Simulation summary

[r²SCAN+SOC] CaLaZnIn in F-43m, (110) surface, 10.7 Å film (remark: doubtful): density of states within about 0.2 eV of the Fermi energy = 0.624 states/eV per atom
[HSE06] Mn3Ge in Pm-3m, (311) surface, 6.5-Å-thick slab: density of states within about 0.2 eV of the Fermi energy = 0.422 states/eV per atom, spin polarisation of the electronic states near the Fermi level = -5.57 %, largest atomic spin magnetic moment = 4.045 μB
[r²SCAN] ordered SrMg0.8Zn0.2 in P4/mmm, (101) surface, 15.9-Å-thick slab: density of states within about 0.2 eV of the Fermi energy = 0.946 states/eV per atom
[HSE06] MnPdNiGa in I-4m2, (100) surface, 9.5 Å film: density of states within about 0.2 eV of the Fermi energy = 0.345 states/eV per atom, spin polarisation of the electronic states near the Fermi level = -5.96 %, largest atomic spin magnetic moment = 4.543 μB
[PBEsol] BiPd4Pt4 in I4/mmm: density of states within about 0.2 eV of the Fermi energy = 1.018 states/eV per atom, polycrystalline shear modulus in the Voigt-Reuss-Hill approximation = 52.68 GPa, VRH Young's modulus = 145.8 GPa, c11 = 277.0 GPa, c12 = 154.1 GPa, c13 = 191.8 GPa
[r²SCAN+D3(BJ)-ATM] AlAu2Ca in R-3m, (11-20) surface, 4.5-Å-thick slab (remark: doubtful): density of states within about 0.2 eV of the Fermi energy = 0.297 states/eV per atom
[r²SCAN] Zr4HfCN4 in Imm2, (010) surface, 9.1-Å-thick slab: density of states within about 0.2 eV of the Fermi energy = 0.309 states/eV per atom
[PBEsol+SOC] TlSmSe2 in R-3m, (11-20) surface, 4.2-Å-thick slab: density of states within about 0.2 eV of the Fermi energy = 2.383 states/eV per atom, largest atomic spin magnetic moment = 5.222 μB, largest magnitude of the atomic orbital moment μ_L = 2.090 μB
[HSE06] CrMoW in P3m1: density of states within about 0.2 eV of the Fermi energy = 0.302 states/eV per atom
[r²SCAN] SnInAu2Ba in P4/nmm, (110) surface, 7.3-Å-thick slab: density of states within about 0.2 eV of the Fermi energy = 0.616 states/eV per atom
[r²SCAN+rVV10] Cu5CoTi6 in Cmm2, (010) surface, 12.9-Å-thick slab: density of states within about 0.2 eV of the Fermi energy = 0.670 states/eV per atom
[r²SCAN] eta-Ti3N2, (11-20) surface, 4.5-Å-thick slab: density of states within about 0.2 eV of the Fermi energy = 0.540 states/eV per atom
[BEEF-vdW] CuLa3 in Imm2, (100) surface, 5.4-Å-thick slab (remark: doubtful): density of states within about 0.2 eV of the Fermi energy = 1.749 states/eV per atom
[HSE06] YScAg4 in P4/mmm: density of states within about 0.2 eV of the Fermi energy = 0.337 states/eV per atom
[PBEsol] HfSc4N4 in R-3m, (10-11) surface, 11.0-Å-thick slab: density of states within about 0.2 eV of the Fermi energy = 0.512 states/eV per atom
[rVV10] BiZnCu in Cmcm, atomically thin sheet, 1-layer slab: density of states within about 0.2 eV of the Fermi energy = 0.265 states/eV per atom
[PBEsol] AlGaPtSc, film with its surfaces parallel to the (110) planes, thickness: approx. 12 Å, indexing: ordered cell, substitution: Zr for outermost Sc: density of states within about 0.2 eV of the Fermi energy = 0.557 states/eV per atom
[r²SCAN] CuRh8 in I4/mmm, (110) surface, 5.6-Å-thick slab: density of states within about 0.2 eV of the Fermi energy = 1.270 states/eV per atom
[SOGGA] AlMn3V2 in P4/mmm, (101) surface, 8.2-Å-thick slab (remark: doubtful): density of states within about 0.2 eV of the Fermi energy = 0.806 states/eV per atom, spin polarisation of the electronic states near the Fermi level = -27.14 %, largest atomic spin magnetic moment = 3.528 μB
[MS0] Ir5Ta in Cmmm, (100) surface, 5.8-Å-thick slab: density of states within about 0.2 eV of the Fermi energy = 1.179 states/eV per atom
[vdW-DF3-opt2] Rh2LaP2 in P4/nmm, (100) surface, 12.5-Å-thick slab: density of states within about 0.2 eV of the Fermi energy = 0.393 states/eV per atom
[PBEsol] RhAg2Zn5 in I4/mmm: density of states within about 0.2 eV of the Fermi energy = 0.293 states/eV per atom, polycrystalline shear modulus in the Voigt-Reuss-Hill approximation = 47.34 GPa, VRH Young's modulus = 126.8 GPa, c11 = 172.5 GPa, c12 = 103.2 GPa, c13 = 118.2 GPa
[r²SCAN+SOC] GaZnBa in P63/mmc: density of states within about 0.2 eV of the Fermi energy = 0.805 states/eV per atom
[vdW-DF-cx] CaScSe2 in P4/nmm, (100) surface, 6.0 Å film: density of states within about 0.2 eV of the Fermi energy = 0.571 states/eV per atom